Computed values

Formula	Symmetry	Theory	Result
FeNi$_8$B$_2$	C2/m, No. 12	DFT-r2SCAN	mean atomic volume 10 Å³ per atom
CrP2O7	C2/c	r2SCAN+U	mean atoms-in-molecules (AIM) charge on Cr 2.20 e; mean atoms-in-molecules (AIM) charge on P 3.89 e; mean atoms-in-molecules (AIM) charge on O -1.43 e